Crystal & Space group & System & Functional & Quadrupole splitting (QS) at the Ir site [mm/s] & Vzz at the Ir nucleus [×10²¹ V/m²] & Electric field gradient asymmetry η at the iridium nucleus \\
\hline
tetragonal Ir₂FeAl & P4/mmm & 193Ir Mössbauer effect & r2SCAN & -0.83 & -5.19 & 0.52 \\